## monoclinic SrTaNO₂ [C2/m, #12]
PBEsol results
volume: 13 Å³/atom

## InGaAlSb3 [P3m1]
AM05 results
lowest optical-branch frequency at the BZ center (negative for an imaginary mode): 35.32 1/cm

## Li3AuO2 [R-3c]
MACE-MPA-0+D3(BJ) (machine-learned potential) results
lowest optical-branch frequency at the BZ center (negative for an imaginary mode): -133.2 1/cm

## orthorhombic InGaPSb [Pmm2, #25], -2.4% biaxial strain in (001), no Poisson relaxation
PBE results
total energy per atom referenced to zero strain: 12.80 meV/atom
half-trace of the in-plane stress tensor (compression negative): -3.104 GPa

## monoclinic NaMgBO₃ [C2/c, #15], under uniaxial strain of +1% in the [100] direction, other dimensions fixed
PBEsol results
computed energy band gap: 3.6 eV

## orthorhombic ruthenium tantalum oxide RuTaO₄ [Cmmm, #65]
PET-OMat-S (machine-learned potential) results
volume: 11 Å³/atom

## corundum-type In2O3 [R-3c]
LAK results
computed smallest valence-to-conduction band gap at the same k-point: 1.951 eV
observed: In2O3 (cubic, Ia-3): band gap = 2.8 eV

## rhombohedral lithium vanadium oxide Li₈VO₆ [R3̄, #148], (0001) biaxial strain, ε = +0.75%
PBE results
remark: doubtful: the average over energy may be far from the value at the Fermi level itself, and can even change the other way
N(E) within ~0.4 eV of EF: 0.225 states/eV per atom

## W4Se5Te3 [Cm]
PET-MAD-S 1.6+D3(BJ) (machine-learned potential) results
E_form: -0.4 eV per atom

## orthorhombic Fe₂Co₃PdNi₂ intermetallic [Pmm2, #25], [001]–[010] shear strain: +3.6%
MACE-MPA-0 (machine-learned potential) results
total energy per atom referenced to zero strain: 5.586 meV/atom
shearing stress (τ): 4.173 GPa

## Sn2GeSiO8 [P1]
SevenNet-l3i5 (machine-learned potential) results
polycrystalline shear modulus in the Voigt-Reuss-Hill approximation: 106.3 GPa
Hill Young's modulus EH: 268.2 GPa
highest phonon frequency at q = 0 for the cell used in the calculation: 807.0 1/cm
energy relative to the P2/m ordering: -8.491 meV/atom
ν (Hill average): 0.262
isotropic aggregate VP: 7.377 km/s

## ilmenite-type NaBiO₃
optB88-vdW results
electron effective mass: 0.33 m_0

## orthorhombic titanium cobalt nickel silicide Ti₃Co₂Ni₂Si₅ [Pmm2, #25], +3% biaxial strain in (001), no Poisson relaxation
MACE-MPA-0 (machine-learned potential) results
total energy per atom referenced to zero strain: 23.92 meV/atom
half-trace of the in-plane stress tensor (compression negative): 8.585 GPa

## monoclinic Ni₄Ag₃In₃ intermetallic [P2/m, #10], +2.25% biaxial strain in (100), no Poisson relaxation
PBE results
mean nearest-neighbour distance: 2.625 Å
shortest Ni nearest-neighbour distance: 2.591 Å
longest Ni bond length in the first coordination shell: 3.041 Å

## monoclinic tungsten aluminum nitride WAl₃N₄ [P2/m, #10]
PET-OMat-S (machine-learned potential) results
polycrystalline shear modulus in the Voigt-Reuss-Hill approximation: 127.4 GPa
Hill Young's modulus EH: 327.5 GPa

## trigonal ordered CdSe₀.₅Te₀.₅ [P3m1, #156]
GW (G0W0 from PBE) results
computed energy band gap: 0.8 eV

## monoclinic titanium cobalt nickel silicide Ti₄CoNi₃Si₄ [Pm, #6], (001) biaxial strain, ε = +2%
MACE-MPA-0 (machine-learned potential) results
volume: 14 Å³/atom

## tetragonal strontium aluminum hafnium oxide SrAl₂HfO₆ [P4/mmm, #123]
HSE06@PBE results
computed smallest valence-to-conduction band gap at the same k-point: 4.656 eV

## orthorhombic TaOS [Cmmm, #65]
r2SCAN results
D_calc: 8.245 g/cc
mean nearest-neighbour distance: 2.180 Å
cell length a: 6.736 Å
cell length b: 8.541 Å
cell length c: 3.207 Å
average nearest-neighbor distance at the 3-coordinate S site: 2.433 Å

## orthorhombic Na₂Mg₂SiSe [Pmm2, #25]
PBEsol results
D_calc: 2.087 g/cc
mean nearest-neighbour distance: 2.756 Å
cell length a: 4.509 Å
cell length b: 4.682 Å
cell length c: 7.596 Å
average nearest-neighbor distance at the 3-coordinate Si site: 2.536 Å

## rhombohedral PtSiCSn [R3m, #160]
rev-vdW-DF2 results
N(E) within ~0.2 eV of EF: 0.314 states/eV per atom

## orthorhombic Si₂GeO₆ [C222, #21], (100) biaxial strain, ε = +1.5%
rigid-ion Morse (force field) results
volume: 15 Å³/atom

## tantalum selenide TaSe₂, isolated sheet
r2SCAN results
N(E) within ~0.2 eV of EF: 0.773 states/eV per atom

## rhombohedral sodium indium oxide NaInO₂ [R3̄m, #166], (0001) biaxial strain, ε = +0.8%
PBE results
remark: without LO-TO splitting
highest optical phonon frequency at Γ: 454 1/cm